Within r²SCAN, a Ga atom (bonded to 4 O; 2.51 Å from the defect) at interstitial H (charge +1; as a hydroxyl; nearest metals Ga at 2.5 Å, Ga at 2.5 Å, Zn at 2.6 Å, In at 2.9 Å and In at 3.2 Å) in low-density amorphous structure of InGaZnO$_{4}$ at 4.75 grams per cubic centimetre (remark: not checked against measurements; a learned potential made the glass; the structure isn't a minimum in HSE06; without the cell's charged background, about 0.2 eV higher per unit of positive charge; with the core hole its sign may differ) is found to have an initial-state Ga 1s binding-energy shift (relative to its element's mean in the defect-free film) of 0.12 eV and an initial-state Ga 1s binding-energy shift (relative to the same atom without the defect) of 0.28 eV.